{"compound": "CeMn(PO4)2", "space_group": "P-3m1", "method": "r²SCAN+U", "3p-projected electron count per P site in the occupied bands": 1.0, "VBM-referenced center of mass of the occupied P 3p partial DOS [eV]": -5.98, "2p-projected electron count per O site in the occupied bands": 5.0, "VBM-referenced center of mass of the occupied O 2p partial DOS [eV]": -3.74}
{"compound": "Mg2NiWO6", "space_group": "R3, #146", "method": "r²SCAN+U", "mean local plus induced spin moment per Ni atom [μ_B]": 2}
{"compound": "HgInS", "space_group": "C2/m, #12", "method": "r²SCAN+rVV10 shifted to the HSE06 gap", "b-axis refractive index at 589 nm": 3.27, "index of refraction at 589 nm for light polarized 8° from the c-axis": 3.90, "refractive index at 589 nm nearly normal to the bc plane": 4.55}
{"compound": "BaCeCuS3", "space_group": "Cmcm, #63", "method": "r²SCAN+rVV10", "ΔE_f [eV per atom]": -1.97}
{"compound": "BaRu3Ge6", "space_group": "Cmcm, #63", "method": "r²SCAN", "volume-normalized absorption cross section of a small nanosphere in water (400–700 nm) [μm²/μm³]": 10, "volume-normalized absorption cross section of a small nanosphere in water (700–1350 nm) [μm²/μm³]": 5.6}
{"compound": "Sc5MgSn3", "space_group": "P6_3/mcm, #193", "method": "r²SCAN", "DOS at E_F with SOC [per eV per atom]": 0.60}
{"compound": "Sr2LaZn2", "space_group": "P4/mbm, #127", "method": "r²SCAN", "Sr 4d contribution to N(E_F) in states per eV per Sr atom": 0.69, "La 5d contribution to N(E_F) in states per eV per La atom": 1.29, "La 4f contribution to N(E_F) in states per eV per La atom": 0.16, "Zn 3d contribution to N(E_F) in states per eV per Zn atom": 0.006}
{"compound": "BaYCuFeO5", "space_group": "P4mm, #99", "method": "r²SCAN+U", "EFG V_zz (Ba) [×10²¹ V/m²]": 10.2, "asymmetry parameter of the electric field gradient at Ba": 0.00, "Ba NQCC (absolute value) [MHz]": 58.3, "highest zero-field quadrupole resonance frequency of the Ba nuclei [MHz]": 29.1, "EFG V_zz (Y) [×10²¹ V/m²]": -1.36, "asymmetry parameter of the electric field gradient at Y": 0.00}